Calculated properties

Sr2TiTaO6 (space group P4/mmm), neutral O vacancy (next to 2 Ti), 30-atom cell by DFT-PBEsol => near-Fermi-level density of states (DOS, window half-width ≈ 0.4 eV) 0.287 states/eV per atom
ordered In0.5Ga0.5Te (space group R-3m), Va_{In}^0, 28-atom cell by DFT-PBEsol (remark: doubtful) => near-Fermi-level density of states (DOS, window half-width ≈ 0.4 eV) 0.332 states/eV per atom
YScB4 (space group Pmmm) by TPSS => near-Fermi-level density of states (DOS, window half-width ≈ 0.4 eV) 0.318 states/eV per atom
TaNbRe2Si8 (space group P-1) by DFT (LDA) => near-Fermi-level density of states (DOS, window half-width ≈ 0.4 eV) 0.215 states/eV per atom
VMo3N4 (space group P-3m1), Va_{Mo}^0 (site 1 of 2), 32-atom cell by rSCAN => near-Fermi-level density of states (DOS, window half-width ≈ 0.4 eV) 0.431 states/eV per atom
TaW2N3 (space group P-6m2), Va_{W}^0, 24-atom cell by DFT-PBEsol => near-Fermi-level density of states (DOS, window half-width ≈ 0.4 eV) 0.249 states/eV per atom
ordered LaSe0.75S0.25 (space group Pm-3m) by DFT (r2SCAN) => near-Fermi-level density of states (DOS, window half-width ≈ 0.4 eV) 0.584 states/eV per atom
HfZrS3O (space group Amm2) by WC => near-Fermi-level density of states (DOS, window half-width ≈ 0.4 eV) 0.074 states/eV per atom